First-principles data

compound; space group; case; functional; remark; formation energy [eV/atom]
Sn₂Ag₂Li₂Sb₃As; Fmm2, no. 42; -; PBE; -; -0.16
BiSbTe₃; P2/m, no. 10; two-dimensional structure, 1-layer slab; PET-MAD-S 1.6+D3(BJ) (machine-learned potential); -; -0.16
NiCoGeSi; Pmc2₁, no. 26; -; SevenNet-l3i5 (machine-learned potential); doubtful: it relaxed to a cell whose proportions differ from the given one's by over 8%; -0.39
CoTiSi₄; Amm2, no. 38; -; r2SCAN; -; -0.19
VGaLiS₄; Imma, no. 74; -; PBE; doubtful: it includes the strain energy of another functional's geometry; -0.79
AlAg; R3̄m, no. 166; -; PET-MAD-S 1.6 (machine-learned potential); -; -0.03
TiZrHf₂N₄; Cmmm, no. 65; -; PBE; -; -1.72
NaKI₂; R3̄m, no. 166; -; LDA; -; -1.79
SnCN₂H₅Br₃; Amm2, no. 38; -; LDA; -; -0.67
CoNiAl2; P21; -; LDA; doubtful: it includes the strain energy of another functional's geometry; -0.57
MoSi₄C₅; R3m, no. 160; -; PET-MAD-S 1.6 (machine-learned potential); -; -0.11
WTiGe₂Si₂; F222, no. 22; -; PBEsol; -; -0.35
MgZnSSe; P3m1; -; PET-MAD-S 1.6 (machine-learned potential); -; -1.26
Sr₃Ba; Fm3̄m, no. 225; -; PET-MAD-S 1.6 (machine-learned potential); -; 0.00
Ga₃In₉La₂; Cm, no. 8; -; PET-OMat-S (machine-learned potential); -; -0.26
SnGeBi2Sb2Te8; C2/m; -; MACE-MPA-0 (machine-learned potential); doubtful: it includes the strain energy of another functional's geometry; -0.22
MoSSe; Cm, no. 8; two-dimensional structure, 1-layer slab; r2SCAN+rVV10; -; -0.84
W₄InScCu₂O₁₆; C2, no. 5; -; PBE; doubtful: it includes the strain energy of another functional's geometry; -1.99
Si₆Ge₃CSn₂; Cm, no. 8; -; PBE; -; 0.27
Sn2PtS2Se4; Cm; sheet, 1 layer; rev-vdW-DF2; doubtful: it includes the strain energy of another functional's geometry; -0.29
Au₂NaK₅O₂; I4/mmm, no. 139; -; PBEsol; -; -0.71
Ge₅Si₄C₃; Cm, no. 8; -; SCAN; doubtful: it includes the strain energy of another functional's geometry; 0.33
Cu₅Ni₅CeLa; Amm2, no. 38; -; optB88-vdW; doubtful: it includes the strain energy of another functional's geometry; -0.28
Sn₂S₃Se; Cm, no. 8; -; PET-MAD-S 1.6+D3(BJ) (machine-learned potential); -; -0.55